Computed values

* zinc-blende InP [F-43m], P on In's site, charge +1, spin 1/2, about C3v symmetry: PBEsol on HSE06 geometries (remark: its structure isn't quite that of the measured centre) total spin population on the In atoms 0.17 electrons, total spin population on the P atoms 0.83 electrons
* bixbyite In2O3 [Ia-3], N on O's site next to Ti on In's site, charge +3, spin 1/2, on the In site with 6 O at a mean 2.19 Å, about C1 symmetry: PBEsol on HSE06 geometries total spin population on the In atoms 0.04 electrons, total spin population on the N atoms 0.57 electrons, total spin population on the O atoms 0.40 electrons, total spin population on the Ti atoms -0.01 electrons